Simulation summary

Within the mean of r2SCAN and BEEF-vdW, oxygen on +1%-strained Pd_ML/Rh/Ir(111) is found to have an oxygen adsorption energy (θ = 1/4 ML) of -1.03 eV, an O adsorption energy (θ = 1/4 → 1/2 ML) of -0.42 eV, an adsorption energy of oxygen on increasing the coverage from 1/2 to 1 ML of 0.77 eV, an adsorption-induced work-function shift ΔΦ at θ = 1/4 ML of 0.77 eV, a perpendicular O vibrational frequency at 1/4 ML of 440 cm^-1 and a surface–subsurface layer swap energy with adsorbed O of -0.090 eV per atom. Within RPA (VASP), an oxygen adlayer on a Fe(110) slab strained by +8% is found to have an oxygen adsorption energy (θ = 1/4 ML) of -3.05 eV. Within the mean of r2SCAN and BEEF-vdW, oxygen adsorbed on Co(0001) with a subsurface Ni layer is found to have an oxygen adsorption energy (θ = 1/4 ML) of -2.71 eV and a surface–subsurface layer swap energy with adsorbed O of 0.12 eV per atom. oxygen on a monolayer of Ru on Au(111) at -3% strain was studied in the mean of r2SCAN and BEEF-vdW, where its oxygen adsorption energy (θ = 1/4 ML) equals -3.70 eV and its surface–subsurface layer swap energy with adsorbed O equals 1.1 eV per atom. oxygen on -0.7%-strained Ru_ML/Pd/Pt(111) was studied in BEEF-vdW (Quantum ESPRESSO, free layers: 2, k points: 12, layers: 4), where its oxygen adsorption energy (θ = 1/4 ML) equals -3.10 eV. oxygen chemisorbed on a one-atom-thick technetium overlayer on the (0001) face of ruthenium at +2 percent strain was studied in the mean of r2SCAN and BEEF-vdW, where its oxygen adsorption energy (θ = 1/4 ML) equals -3.80 eV, its O adsorption energy (θ = 1/4 → 1/2 ML) equals -3.43 eV, its adsorption energy of oxygen on increasing the coverage from 1/2 to 1 ML equals -3.01 eV, its adsorption-induced work-function shift ΔΦ at θ = 1/4 ML equals 0.19 eV, its perpendicular O vibrational frequency at 1/4 ML equals 495 cm^-1 and its surface–subsurface layer swap energy with adsorbed O equals 0.23 eV per atom. Within r2SCAN (VASP, free layers: 2, k points: 12, layers: 4, spin orbit: False), oxygen on a monolayer of Re on Pd(111) at -3.1% strain is found to have an oxygen adsorption energy (θ = 1/4 ML) of -3.42 eV and a perpendicular O vibrational frequency at 1/4 ML of 560 cm^-1. Within BEEF-vdW (VASP, free layers: 2, k points: 12, layers: 4), oxygen on +2%-strained Rh_ML/Ir/Ag(111) is found to have an oxygen adsorption energy (θ = 1/4 ML) of -2.29 eV and an O adsorption energy (θ = 1/4 → 1/2 ML) of -1.79 eV. oxygen chemisorbed on a one-atom-thick aluminum overlayer on the (110) face of molybdenum at -2.8 percent strain was studied in PET-MAD (a learned potential), where its oxygen adsorption energy (θ = 1/4 ML) equals -5.34 eV, its O adsorption energy (θ = 1/4 → 1/2 ML) equals -5.07 eV, its adsorption energy of oxygen on increasing the coverage from 1/2 to 1 ML equals -5.98 eV and its perpendicular O vibrational frequency at 1/4 ML equals 384 cm^-1. Within the mean of r2SCAN and BEEF-vdW, oxygen chemisorbed on a one-atom-thick ruthenium overlayer on the (111) face of rhodium at +1 percent strain is found to have an oxygen adsorption energy (θ = 1/4 ML) of -2.94 eV and a surface–subsurface layer swap energy with adsorbed O of 0.11 eV per atom. Within HSE06 (our DFT code, free layers: 2, k points: 12, layers: 4), oxygen chemisorbed on a one-atom-thick rhodium overlayer on the (0001) face of osmium at +3 percent strain is found to have an oxygen adsorption energy (θ = 1/4 ML) of -1.80 eV and an adsorption-induced work-function shift ΔΦ at θ = 1/4 ML of 0.52 eV. oxygen on a monolayer of Ru on Ir(111) was studied in the mean of r2SCAN and BEEF-vdW, where its oxygen adsorption energy (θ = 1/4 ML) equals -2.89 eV, its O adsorption energy (θ = 1/4 → 1/2 ML) equals -2.31 eV, its adsorption energy of oxygen on increasing the coverage from 1/2 to 1 ML equals -1.78 eV, its adsorption-induced work-function shift ΔΦ at θ = 1/4 ML equals 0.17 eV, its perpendicular O vibrational frequency at 1/4 ML equals 480 cm^-1 and its surface–subsurface layer swap energy with adsorbed O equals 0.19 eV per atom.